Computed values

At the ωB97M-V//ωB97X-D3(BJ) level, the gas-phase dissociative ionization e⁻ + AlMeBr → AlMe⁺ + Br + 2 e⁻ (remark: not checked against measurements) shows a thermochemical onset at 0 K of 10.49 eV.
At the r2SCAN + SOC + Boltzmann transport with a constant mean free path level, NbAu2 (space group P6/mmm) (r²SCAN geometry) (remark: not checked against measurements; the lattice has imaginary phonons at 295 K in one or more functionals) shows an orbital MR (B ⊥ I, Bλ = 100 T nm, three-axis average) of 0.62 %, an orbital MR (B ⊥ I, Bλ = 1000 T nm, three-axis average) of 28 %, a longitudinal orbital magnetoresistance Δρ/ρ at Bℓ = 100 T nm, averaged over three axes of 0.086 % and a longitudinal orbital magnetoresistance Δρ/ρ at Bℓ = 1000 T nm, averaged over three axes of 1.9 %.
At the r2SCAN+rVV10//rev-vdW-DF2 level, the reaction CH2NCHC(CH2)O* → CH2C(O)CHNCH* + H* on Cu(111) (remark: not checked against measurements) shows a reaction energy for separately adsorbed reactants and products of 0.72 eV.
At the r2SCAN + Boltzmann transport with a constant mean free path level, half-Heusler MgCuSn (r²SCAN geometry) (remark: this method missed its lab check) shows an effective carrier density derived from the magnitude of the averaged Hall coefficient at 295 K of 3.24 ×10²² cm⁻³ and a Hall mobility μH at 295 K per nanometer of mean free path of 1.80 cm² V⁻¹ s⁻¹.
At the B2GP-PLYP-D3(BJ)//ωB97X-D3(BJ) level, the gas-phase dissociative electron attachment e⁻ + NI3 → NI2⁻ (as loosely held pieces) + I (remark: not checked against measurements) shows a thermochemical onset at 0 K of -1.27 eV.
According to HSE06 on r2SCAN+rVV10 geometries, o-HfO2 (Pca2₁, polar) with 3.12% of O sites vacant and uncompensated ((001) film at 0% biaxial strain, Hf32O62 cell, lowest unconstrained path found for polarization reversal in 32 formula units) (remark: not checked against measurements; a path that begins at a vacancy wasn't tried) has a barrier height for polarization switching of 43.2 meV per formula unit.
At the r2SCAN+rVV10 level, a free-standing (100) slab of polar orthorhombic (Pca21) Hf0.5Zr0.5O2 with 6 cation layers (spontaneous polarization along c, Hf and Zr on alternating atomic planes, substitutional NH on O sites at 1 per 26 Å² of each surface) (remark: not checked against measurements) shows an average cation–NH bond length for 2-fold coordinated NH on the positive polar surface of 2.11 Å, a mean Bader charge on NH bonded to 2 cations at the positive polar face of -1.16 e, a ⟨M–O⟩ bond length of 2-coordinated O at the positive polar (P⁺) termination of 2.01 Å, an average q_Bader of O bound to 2 cations (P+ face) of -1.28 e, a ⟨M–O⟩ bond length of 3-coordinated O at the positive polar (P⁺) termination of 2.07 Å and an average q_Bader of O bound to 3 cations (P+ face) of -1.31 e.
At the ωB97M-V//ωB97X-D3(BJ) level, OH⁻ loss from RhO(OH)2⁻ to form RhO(OH) in the gas phase (remark: not checked against measurements; a ground state's spin is unsure) shows an energy of dissociation at 0 K of 3.36 eV.